the gas-phase abstraction MoBr4 + SiH3 → MoBr3 + SiH3Br
functional: PBE0-D3(BJ)//ωB97X-D3(BJ)
remark: the same calculation in ωB97M-V missed its lab check on activation energies
activation enthalpy at 298 K (from separated reactants, quartet path): -58.5 kJ/mol

gas-phase reaction Al(CH3)2Cp → Al(CH3) + cyclo[CH(CH3)CHCHCHCH]
functional: ωB97M-V//PBE0-D3(BJ)
remark: this method missed its lab check on main-group barriers
activation enthalpy at 298 K (one step): 312.3 kJ/mol

gas-phase oxidative addition Ru(cymene) + H2O → RuH(cymene)(OH), cymene: p-cymene
functional: PBE0-D3(BJ)//ωB97X-D3(BJ) (ωB97X-V for some structures)
remark: the same calculation in ωB97M-V missed its lab check on activation energies
activation enthalpy at 298 K (from separated reactants, triplet path): 27.2 kJ/mol

the gas-phase oxidative addition Pt(CH3)2(cod) + NH3 → PtH(CH3)2(NH2)(cod), cod: 1,5-cyclooctadiene
functional: PW6B95-D3(BJ)//ωB97X-D3(BJ)
remark: the same calculation in ωB97M-V missed its lab check on activation energies
activation enthalpy at 298 K (from separated reactants, singlet path): 200.5 kJ/mol

gas-phase reaction AsH2(NH2) → AsH + NH3
functional: CCSD(T)//PBE0-D3(BJ)
remark: not checked against measurements; the products need a change of spin
activation enthalpy at 298 K (one step): 196.7 kJ/mol

gas-phase reaction PH2(vinyl) → PH3 + C2H2
functional: ωB97M(2)//PBE0-D3(BJ)
remark: not checked against measurements
activation enthalpy at 298 K (one step): 325.0 kJ/mol

gas-phase reaction GaH2Cl → GaH + HCl
functional: ωB97M(2)//PBE0-D3(BJ)
remark: not checked against measurements
activation enthalpy at 298 K (one step): 233.0 kJ/mol

gas-phase reaction SiH3(OtBu) → SiH3(OH) + Me2C=CH2
functional: r²SCAN-D4//PBE0-D3(BJ)
remark: not checked against measurements
activation enthalpy at 298 K (one step): 207.0 kJ/mol

the gas-phase reaction SiH3OCH(CH2N(CH3)2)(CH3) → SiHOCH(CH2N(CH3)2)(CH3) + H2
functional: optB88-vdW//PBE0-D3(BJ)
remark: the same calculation in ωB97M-V missed its lab check on main-group barriers
activation enthalpy at 298 K (one step): 231.2 kJ/mol

the gas-phase reaction InI3 + H2S → InI2(SH) + HI
functional: r²SCAN-D4//PBE0-D3(BJ)
remark: not checked against measurements; the saddle lies below the separated products; the barrier from the reactants' complex may be much higher
activation enthalpy at 298 K (one step, from separated reactants): 23.2 kJ/mol

gas-phase reaction Ge(OEt)2 → Ge(OH)(OEt) + C2H4
functional: CCSD(T)//PBE0-D3(BJ)
remark: not checked against measurements
activation enthalpy at 298 K (one step): 266.4 kJ/mol

the gas-phase reaction SiH2(NHtBu)2 + H2O → SiH(NHtBu)2(OH) + H2
functional: PBE0-D3(BJ)
remark: not checked against measurements; the barrier from the reactants' complex may be much higher
activation enthalpy at 298 K (one step, from separated reactants): 111.3 kJ/mol
activation entropy at 298 K and 1 bar (one step, from separated reactants): -160 J/(mol K)

gas-phase proton-transfer reaction BCl₃ + CH₃CH(CH₃)OH → BCl₂OCH(CH₃)₂ + HCl
functional: PW6B95-D3(BJ)//ωB97X-D3(BJ)
remark: the same calculation in ωB97M-V missed its lab check on activation energies
activation enthalpy at 298 K (from separated reactants, singlet path): 17.4 kJ/mol

oxidative addition reaction Ir(CH₂CHCH₂)(CO)₂ + Si₂H₆ → Ir(CH₂CHCH₂)(SiH₃)₂(CO)₂ in the gas phase
functional: PBE0-D3(BJ)//ωB97X-D3(BJ)
remark: the same calculation in ωB97M-V missed its lab check on activation energies
activation enthalpy at 298 K (from separated reactants, singlet path): 19.1 kJ/mol

oxidative addition reaction IrCl₃ + HCl → IrHCl₄ in the gas phase
functional: PBE0-D3(BJ)//ωB97X-D3(BJ)
remark: the same calculation in ωB97M-V missed its lab check on activation energies; strong spin-orbit coupling is left out
activation enthalpy at 298 K (from separated reactants, triplet path): -15.7 kJ/mol

gas-phase reaction HfCl3(NHtBu) → HfCl3(NH2) + Me2C=CH2
functional: ωB97M(2)//PBE0-D3(BJ)
remark: not checked against measurements
activation enthalpy at 298 K (one step): 269.9 kJ/mol

gas-phase reaction WO2Cl2 + HF → WO2FCl + HCl
functional: CCSD(T)//PBE0-D3(BJ)
remark: not checked against measurements; the barrier from the reactants' complex may be much higher
activation enthalpy at 298 K (one step, from separated reactants): 45.4 kJ/mol

gas-phase silyl group transfer between AlH(CH₃)₂ and SiH₄ producing AlH(SiH₃)(CH₃) and CH₄
functional: r²SCAN-D4//ωB97X-D3(BJ)
remark: not checked against measurements
activation enthalpy at 298 K (from separated reactants, singlet path): 100.4 kJ/mol

gas-phase reaction GaH3 + HF → GaH2F + H2
functional: PBE0-D3(BJ)
remark: not checked against measurements; the barrier from the reactants' complex may be much higher
activation enthalpy at 298 K (one step, from separated reactants): 9.5 kJ/mol
activation entropy at 298 K and 1 bar (one step, from separated reactants): -123 J/(mol K)

gas-phase reaction (CH3)2NNH2 → CH3NCH2 + NH3
functional: ωB97M(2)//PBE0-D3(BJ)
remark: the same calculation in ωB97M-V missed its lab check on main-group barriers
activation enthalpy at 298 K (one step): 295.0 kJ/mol

gas-phase reaction cyclo[CH(SiH3)CHCHCHCH] → CpH + SiH2
functional: rev-vdW-DF2//PBE0-D3(BJ)
remark: the same calculation in ωB97M-V missed its lab check on main-group barriers
activation enthalpy at 298 K (one step): 244.4 kJ/mol

the gas-phase reaction AsH2(tBu) + NH3 → AsH(tBu)(NH2) + H2
functional: ωB97M(2)//PBE0-D3(BJ)
remark: not checked against measurements; the barrier from the reactants' complex may be much higher
activation enthalpy at 298 K (one step, from separated reactants): 234.6 kJ/mol

homogeneous gas reaction GeCl₄ + SiF₂ → GeCl₃SiClF₂ (bond insertion)
functional: PBE0-D3(BJ)//ωB97X-D3(BJ)
remark: the same calculation in ωB97M-V missed its lab check on activation energies
activation enthalpy at 298 K (from separated reactants, singlet path): 32.1 kJ/mol

gas-phase reaction Ti(NHtBu)4 → Ti(NH2)(NHtBu)3 + Me2C=CH2
functional: PBE0-D3(BJ)
remark: not checked against measurements
activation enthalpy at 298 K (one step): 257.3 kJ/mol
activation entropy at 298 K and 1 bar (one step): -3 J/(mol K)

gas-phase addition of CH₃OH to RuOF₄ to form Ru(CH₃O)(OH)F₄
functional: PW6B95-D3(BJ)//ωB97X-D3(BJ)
remark: not checked against measurements; spin-contaminated
activation enthalpy at 298 K (from separated reactants, triplet path): 86.1 kJ/mol

gas-phase reaction HfEtCl3 → HfHCl3 + C2H4
functional: ωB97M-V//PBE0-D3(BJ)
remark: not checked against measurements; the saddle lies below the separated products
activation enthalpy at 298 K (one step): 128.0 kJ/mol
Gibbs energy of activation at 298 K and 1 bar (one step): 134 kJ/mol
Gibbs energy of activation at 500 K and 1 bar (one step): 137 kJ/mol
Gibbs energy of activation at 700 K and 1 bar (one step): 140 kJ/mol

gas-phase reaction CoHF → Co + HF
functional: CCSD(T)//PBE0-D3(BJ)
remark: not checked against measurements; a large T1 diagnostic; the program warned about an electronic state
activation enthalpy at 298 K (one step): 239.9 kJ/mol

gas-phase reaction Ti(N(CH3)2)2Cl2 → Ti(CH3NCH2)Cl2 + HN(CH3)2
functional: CCSD(T)//PBE0-D3(BJ)
remark: the same calculation in ωB97M-V missed its lab check on main-group barriers; the saddle lies below the separated products
activation enthalpy at 298 K (one step): 159.3 kJ/mol

the gas-phase abstraction Al(CH3)2Cl + Cl → Al(CH2)(CH3)Cl + HCl
functional: PW6B95-D3(BJ)//ωB97X-D3(BJ)
remark: the same calculation in ωB97M-V missed its lab check on activation energies; the saddle lies below the separated products
activation enthalpy at 298 K (from separated reactants, doublet path): -37.5 kJ/mol

gas-phase reaction Zr(CH3O)(MeCp)2(CH3) → Zr(cyclo[C(CH2)CHCHCHCH])(MeCp)(CH3) + CH3OH
functional: ωB97M(2)//PBE0-D3(BJ)
remark: the same calculation in ωB97M-V missed its lab check on main-group barriers; the saddle lies below the separated products
activation enthalpy at 298 K (one step): 188.2 kJ/mol

gas-phase reaction MoOCl4 + SiF(OH)(OSiH3)2 → MoO(OSiF(OSiH3)2)Cl3 + HCl, second reactant: a molecular model of a silanol beside a fluoride; surface modeled: silica
functional: PBE0-D3(BJ)//ωB97X-D3(BJ)
remark: not checked against measurements
activation enthalpy at 298 K (from separated reactants, singlet path): 5.2 kJ/mol

gas-phase abstraction reaction of H atoms with VCl₄ to give VCl₃ and HCl
functional: PW6B95-D3(BJ)//ωB97X-D3(BJ)
remark: the same calculation in ωB97M-V missed its lab check on activation energies
activation enthalpy at 298 K (from separated reactants, triplet path): 3.6 kJ/mol